First-principles data

With r2SCAN+rVV10, we obtain for Bi2K3I6Br3(10-10) surface (No. 164) (remark: perhaps lowered by a distortion) an E_surf of 0.11 J/m^2.
Calculations on Sc7La8CaO24(201) surface (No. 2) with DFT (r2SCAN) yield an E_surf of 1.13 J/m^2.
Calculations on NiCoV6(312) surface (No. 200) (NSP calculation) with DFT (r2SCAN) yield an E_surf of 3.15 J/m^2.
With DFT (r2SCAN), we obtain for the (010) surface of TbAl (Cmcm) an E_surf of 0.87 J/m^2.
With DFT (r2SCAN), we obtain for Ga3Ni2Ge(01-15) surface (No. 160) (NSP calculation) an E_surf of 1.28 J/m^2.
With r2SCAN+rVV10, we obtain for the (102) surface of Ba8Ag7InTe8F8 (I-4m2) an E_surf of 0.45 J/m^2.
Calculations on Ga9Pd2Lu3(011) surface (No. 71) with DFT-PBEsol yield an E_surf of 1.18 J/m^2.
Calculations on Ga2Ti6N(001) surface (No. 123) with DFT (r2SCAN) yield an E_surf of 1.87 J/m^2.